Calculated properties

formula; system; functional; remark; In 3d5/2 core ionization energy (relative to the vacuum level of the surface with no adsorbate, calibrated using one experimental peak) [eV]
clean amorphous InGaZnO4 surface; "surface In atom (bonded to 4 O, and to I of the adsorbate; 1.1 Å below the adsorbate-free surface's top heavy atom) beside intact adsorbed SiH2I2, coverage 0.86 per nm²"; r2SCAN ΔSCF on r2SCAN+rVV10 geometries; "its lab check passed, but had no case like this; one small patch, and a learned potential made the glass; its calibration, in a metal, may not carry over; at best metastable, as a reacted form is lower"; 450.00